Calculated properties

formula & symmetry & method & density of states within about 0.4 eV of the Fermi level [states/eV per atom] & largest spin moment on one atom [μB] \\
\hline
VCrS$_4$ & #10 & PBE+D3(BJ) & 0.519 & 1.841 \\